## Cu2 Mg1 O8 P2 (P1)
DFT-r2SCAN results
volume: 10.9 Å3/atom

## Ba1 H4 Pt1 (C2/c)
DFT-HSE06 results
calculated minimum direct energy gap: 3.88 eV

## CaMnSn (P-62m)
DFT-r2SCAN results
largest local moment: 4.32 Bohr magnetons
magnetization: 0.00 T
magnitude of the spin polarization at the Fermi level: 0.0 %
energy change from FM to the most stable non-FM ordering: -116 meV per magnetic atom

## TmIrPt (Imma)
DFT-PBE results
volume: 18.2 Å3/atom

## Ba1 Bi1 Cu1 S3 (P4/nmm)
DFT-HSE06 results
calculated band-gap energy: 0.21 eV

## Mn2 Ni4 Sc1 Si2 (I4/mmm)
DFT-r2SCAN results
largest local moment: 3.65 Bohr magnetons
magnetization: 0.00 T
magnitude of the spin polarization at the Fermi level: 0.0 %
energy change from FM to the most stable non-FM ordering: -72 meV per magnetic atom

## Cu1 Ga1 Mg1 O4 (Imma)
PBE0 results
PBE0 band gap: 2.98 eV

## Cl1 O1 Rb3 (R3̄c)
DFT-r2SCAN results
total magnetic moment per atom: 0.00 μB per atom

## Al2 Ca1 Se4 (Cccm)
r²SCAN+rVV10 results
total magnetic moment per atom: 0.00 μB per atom

## Er2 Ni1 Sb2 (P4̄m2)
DFT-r2SCAN results
volume: 24.0 Å3/atom

## C1 Cl1 N1 O1 (P2₁)
r²SCAN+D4 results
calculated minimum direct energy gap: 3.39 eV

## Bi3CuO4Br2 (Amm2)
r²SCANh results
calculated band-gap energy: 0.76 eV

## KScMo2O8 (P-3m1)
DFT-r2SCAN results
volume: 17.4 Å3/atom

## orthorhombic LuAlO₃
an optimally tuned hybrid (PBE-based, with a spin-orbit correction) results
calculated Eg^dir − Eg (optimally tuned hybrid): 0.00 eV

## Ba6FeO7 (Immm)
r²SCAN+U results
calculated minimum direct energy gap: 1.41 eV

## zinc-blende InSb (F4̄3m), (110) surface
DFT-r2SCAN results
ionization energy: 4.73 eV
experimental value: ionisation energy = 4.77 eV (single crystal, (110) face, photoelectric threshold)

## Br1 Cl4 Li5 (Cmcm)
DFT-PBE results
volume: 21.0 Å3/atom

## Cd1 I3 In1 (Cmcm)
DFT-r2SCAN results
total magnetic moment per atom: 0.00 μB per atom

## Fe2 H8 Hf3 (Cmmm)
DFT-r2SCAN results
volume: 8.2 Å3/atom

## As1 Li1 Tb1 (P4/nmm)
DFT-PBE results
density: 6.70 g/cc
ΔE vs. competing phases: 8 meV per atom
total density of states (TDOS) at EF: 0.63 per eV per atom

## Cr1 Cu2 F9 (P3̄c1)
r²SCAN+U results
largest local moment: 2.18 Bohr magnetons
magnetization: 0.00 T

## Br2O (I41/amd)
r²SCAN+D4 results
total magnetic moment per atom: 0.00 μB per atom

## alpha-NO₂
DFT-HSE06 results
calculated band-gap energy: 4.45 eV

## Au1 N1 Te1 Th1 (P4/nmm)
DFT-HSE06 results
calculated minimum direct energy gap: 1.27 eV